Calculated properties

Crystal & Space group & System & Functional & Ionization potential [eV] \\
\hline
BiHgAs(11$\bar{2}$0) slab & R3m, No. 160 & thickness t = 10.0 Å & r2SCAN & 4.3 \\
Ba2TiSe4 & - & (100) film, about 7 Å thick (on the ordered crystal's own axes), with S for the outermost Se & HISS & 4.7 \\
BaZrO3 & R-3c & (10-10) surface, 3.4 Å film & PBEsol & 5.6 \\
LaTeO$_4$F(1 1 0) slab & C2/m, No. 12 & thickness t = 11.8 Å & r2SCAN & 9.0 \\
antifluorite Rb$_2$O(1 1 0) slab & - & thickness t = 19.0 Å & HISS & 3.1 \\
Mg$_2$GeO$_4$(0 1 0) slab & Pbam, No. 55 & thickness t = 9.0 Å & MS-PBEl & 6.5 \\
ZrSe$_2$I$_2$ & C2/m, No. 12 & atomically thin sheet, 3-layer-thick film & rVV10 & 5.8 \\
PuOBr(1 0 0) slab & P4/nmm, No. 129 & thickness t = 8.1 Å & HSEsol & 4.9 \\